DFT results

[HSE06 on r2SCAN geometries] am-InGaZnO₄, In atom (bonded to 6 O; 3.32 Å from the defect) at an O vacancy (charge 0; the missing O was bonded to 1 In, 1 Ga and 2 Zn; nearest metals In at 1.7 Å, Zn at 1.9 Å, Zn at 2.1 Å, Ga at 2.6 Å and In at 3.3 Å) (remark: such values missed their lab check, which had only other elements; a learned potential made the glass): C_Q (e²qQ/h) of ¹¹⁵In = 132 MHz
[HSE06 on r2SCAN geometries] amorphous In-Zn oxide (In:Zn = 5:1), In atom (neighbours O at 2.01, 2.04, 2.09 and 2.10 Å; nearest metal In at 3.16 Å; 2.5 Å from the defect) at interstitial H (charge +1; as a hydroxyl; nearest metals In at 2.5 Å, In at 2.7 Å, In at 2.8 Å, In at 2.8 Å and In at 2.9 Å) (remark: such values missed their lab check, which had only other elements; a learned potential made the glass): C_Q (e²qQ/h) of ¹¹⁵In = -226 MHz, electric field gradient asymmetry parameter = 0.33
[HSE06 on r2SCAN geometries] amorphous In-Zn oxide (In:Zn = 1:1), In atom (bonded to 5 O; to 6 O without the defect; 2.18 Å from the defect) at an O vacancy (charge 0; the missing O was bonded to 3 In and 1 Zn; nearest metals Zn at 1.9 Å, In at 2.1 Å, In at 2.2 Å, In at 2.7 Å and Zn at 3.3 Å) (remark: such values missed their lab check, which had only other elements; a learned potential made the glass; the structure isn't a minimum in HSE06; it may ionize in a larger cell): C_Q (e²qQ/h) of ¹¹⁵In = -197 MHz
[LAK on r2SCAN geometries] amorphous InGaZnO_x (In/Ga/Zn molar ratio 4/2/3), In atom (bonded to 5 O; 2.90 Å from the defect) at interstitial H (charge +1; as a hydroxyl; nearest metals Zn at 2.3 Å, Zn at 2.4 Å, Zn at 2.8 Å, In at 2.9 Å and Zn at 2.9 Å) (remark: such values missed their lab check, which had only other elements; a learned potential made the glass): C_Q (e²qQ/h) of ¹¹⁵In = -240 MHz
[r²SCAN] amorphous InGaZnO_x (In/Ga/Zn molar ratio 3/2/1), In atom (bonded to 5 O; 3.11 Å from the defect) at interstitial H (charge -1; as a hydroxyl; nearest metals Ga at 2.4 Å, In at 2.8 Å, In at 2.9 Å, In at 3.1 Å and Ga at 3.1 Å) (remark: such values missed their lab check, which had only other elements; a learned potential made the glass; metals trap two of the electrons, and in HSE06 such forms are almost never as stable as charge +1; includes a lasting rearrangement of the glass): C_Q (e²qQ/h) of ¹¹⁵In = -146 MHz, electric field gradient asymmetry parameter = 0.79
[r²SCAN] amorphous InGaZnO_x (In/Ga/Zn molar ratio 10/1/1), In atom (bonded to 5 O; 2.73 Å from the defect) at an O vacancy holding one H (charge +1; as H on metal; the missing O was bonded to 4 In; nearest metals In at 2.0 Å, In at 2.3 Å, In at 2.6 Å, In at 2.7 Å and Ga at 3.4 Å) (remark: such values missed their lab check, which had only other elements; a learned potential made the glass): C_Q (e²qQ/h) of ¹¹⁵In = 365 MHz, electric field gradient asymmetry parameter = 0.08
[r²SCAN] amorphous indium-zinc oxide (1:3 In:Zn), In atom (bonded to 5 O; 2.78 Å from the defect) at an O vacancy holding two H (charge 0; as two H on metals; the missing O was bonded to 3 In and 1 Zn; nearest metals In at 2.1 Å, Zn at 2.1 Å, In at 2.2 Å, In at 2.6 Å and Zn at 2.9 Å) (remark: such values missed their lab check, which had only other elements; a learned potential made the glass): C_Q (e²qQ/h) of ¹¹⁵In = 205 MHz, electric field gradient asymmetry parameter = 0.89
[LAK on r2SCAN geometries] amorphous indium-gallium oxide (3:1 In:Ga), In atom (bonded to 6 O at 2.03 to 2.38 Å), defect-free, quenched sample 3 (remark: such values missed their lab check, which had only other elements; a learned potential made the glass): C_Q (e²qQ/h) of ¹¹⁵In = -199 MHz
[LAK on r2SCAN geometries] amorphous InGaZnO_x (In/Ga/Zn molar ratio 5/1/6), In atom (with a share of the trapped electrons; neighbours O at 2.14, 2.17 and 2.18 Å; nearest metal In at 3.07 Å; 1.49 Å from the defect) at an O vacancy (charge 0; the missing O was bonded to 4 In; nearest metals In at 1.5 Å, In at 2.1 Å, In at 2.2 Å, In at 2.6 Å and Zn at 3.7 Å) (remark: such values missed their lab check, which had only other elements; a learned potential made the glass; the sign means little, as η is near 1): C_Q (e²qQ/h) of ¹¹⁵In = -346 MHz, electric field gradient asymmetry parameter = 0.85
[HSE06 on r2SCAN geometries] amorphous indium-gallium oxide (2:1 In:Ga), In atom (bonded to 5 O; 2.91 Å from the defect) at interstitial H (charge -1; as a hydroxyl; nearest metals In at 2.5 Å, Ga at 2.5 Å, In at 2.6 Å, In at 2.6 Å and In at 2.9 Å) (remark: such values missed their lab check, which had only other elements; a learned potential made the glass; it may ionize in a larger cell; metals trap two of the electrons, and in HSE06 such forms are almost never as stable as charge +1; includes a lasting rearrangement of the glass): C_Q (e²qQ/h) of ¹¹⁵In = 268 MHz
[r²SCAN] amorphous InGaZnO_x (In/Ga/Zn molar ratio 2/1/1), In atom (bonded to 5 O; 3.10 Å from the defect) at an O vacancy holding two H (charge 0; as two H on metals; the missing O was bonded to 3 In and 1 Zn; nearest metals In at 2.0 Å, In at 2.2 Å, In at 2.3 Å, Zn at 3.1 Å and Ga at 3.6 Å) (remark: such values missed their lab check, which had only other elements; a learned potential made the glass; the sign means little, as η is near 1): C_Q (e²qQ/h) of ¹¹⁵In = -166 MHz, electric field gradient asymmetry parameter = 0.92
[r²SCAN] amorphous InGaZnO_x (In/Ga/Zn molar ratio 1/3/2), In atom (bonded to 5 O at 2.05 to 2.25 Å), defect-free, quenched sample 3 (remark: such values missed their lab check, which had only other elements; a learned potential made the glass): C_Q (e²qQ/h) of ¹¹⁵In = -231 MHz, electric field gradient asymmetry parameter = 0.28
[r²SCAN] amorphous InGaZnO_x (In/Ga/Zn molar ratio 1/1/2), In atom (bonded to 6 O; 2.70 Å from the defect) at interstitial H (charge -1; as a hydroxyl; nearest metals Ga at 2.5 Å, In at 2.7 Å, Ga at 2.8 Å, In at 3.0 Å and Zn at 3.1 Å) (remark: such values missed their lab check, which had only other elements; a learned potential made the glass; the structure isn't a minimum in HSE06; metals trap two of the electrons, and in HSE06 such forms are almost never as stable as charge +1; includes a lasting rearrangement of the glass): C_Q (e²qQ/h) of ¹¹⁵In = 176 MHz, electric field gradient asymmetry parameter = 0.45
[r²SCAN] amorphous InGaZnO_x (In/Ga/Zn molar ratio 2/2/1), In atom (bonded to 6 O at 2.11 to 2.34 Å), defect-free, quenched sample 7 (remark: such values missed their lab check, which had only other elements; a learned potential made the glass): C_Q (e²qQ/h) of ¹¹⁵In = 146 MHz, electric field gradient asymmetry parameter = 0.49
[r²SCAN] amorphous In-Ga-Zn oxide (In:Ga:Zn = 4:1:1), In atom (neighbours O at 2.10, 2.12, 2.13, 2.15, 2.33 and 2.51 Å; nearest metal Ga at 3.09 Å; 3.2 Å from the defect) at interstitial H (charge +1; as a hydroxyl; nearest metals Ga at 2.4 Å, In at 2.6 Å, In at 2.6 Å, In at 2.9 Å and Ga at 3.2 Å) (remark: such values missed their lab check, which had only other elements; a learned potential made the glass): C_Q (e²qQ/h) of ¹¹⁵In = -142 MHz, electric field gradient asymmetry parameter = 0.87
[r²SCAN] amorphous InGaZnO_x (In/Ga/Zn molar ratio 3/1/1), In atom (bonded to 6 O; to 5 O without the defect; 3.97 Å from the defect) at an O vacancy (charge +2; the missing O was bonded to 2 In and 2 Zn; nearest metals Zn at 2.2 Å, In at 2.4 Å, In at 2.5 Å, Zn at 2.7 Å and Ga at 3.4 Å) (remark: such values missed their lab check, which had only other elements; a learned potential made the glass): C_Q (e²qQ/h) of ¹¹⁵In = -254 MHz, electric field gradient asymmetry parameter = 0.36